DFT results

[rev-vdW-DF2] solid Pd(C8H11O2)2 (C8H11O2 has SMILES CC(=O)C1=C([O-])CCCC1), molecular crystal, space group Pbca, 4 formula units per primitive cell (remark: this method missed its lab check on differences between like compounds): vibrational zero-point energy of the vapour relative to the solid = -2.9 kJ mol⁻¹
[rev-vdW-DF2] the sublimation Mg2(C8H11N2)2(tBu)2(s) → Mg2(C8H11N2)2(tBu)2(g) (C8H11N2 has SMILES CC(C)N=Cc1ccc[n-]1), molecular crystal, space group P-1, 1 formula unit per primitive cell (remark: this method missed its lab check on differences between like compounds): vibrational zero-point energy of the vapour relative to the solid = -5.1 kJ mol⁻¹
[rev-vdW-DF2] solid Fe(C8H14NO)2 (C8H14NO has SMILES CC([O-])=CC(C)=NC(C)C), molecular crystal, space group Iba2, 4 formula units per primitive cell (remark: this method missed its lab check on differences between like compounds): vibrational zero-point energy of the vapour relative to the solid = -5.2 kJ mol⁻¹